Computed values

WSeTe, nanosheet, +2.25% uniaxial strain along the shortest lattice vector, other dimensions fixed; DFT (LDA); E_strained − E_unstrained: 5.542 meV atom⁻¹; 2D uniaxial stress σ (positive in tension): 2.418 N/m
Cu₂La (#191); DFT (LDA); electronic DOS in a window of about ±0.2 eV centered on the Fermi energy: 0.632 states/eV per atom; mean magnitude of the group velocity on the Fermi surface: 5.326 10⁵ m/s